Computed values

When the band of the antisymmetric Si-C stretch of CH3 bonded to Si (mixed with the rock of CH3 bonded to Si; 2 modes per cell) at the reacting site after the step O-H* + SiMe3(NMe2) → O-SiMe3* + HNMe2 on dried a-SiO$_2$ with strained, exposed Si and 1.4 × 10¹⁴ free OH groups per cm² (computational cell 1.5 nm² in area) is calculated with r2SCAN+rVV10 (remark: such values missed their lab check in r2SCAN+rVV10; one small patch, and a learned potential made the glass; the product may have lower forms), the intensity-weighted mean harmonic frequency is 697 1/cm and the harmonic frequency of the deuterated isotopologue (D replacing H) is 562 1/cm.
We ran PBEsol on HSE06 geometries on the Ti–Zr complex (TiHf–ZrHf) in m-hafnium dioxide (charge -2, spin 1, about C1 symmetry, nucleus: O with 3 Hf at 2.10 to 2.19 Å and 1 Ti at 2.25 Å, 2.25 Å from the atom with the most spin) (remark: the sign means little, as η is near 1) and found that its electric quadrupole interaction constant eQV_zz/h of O-17 is -0.53 MHz.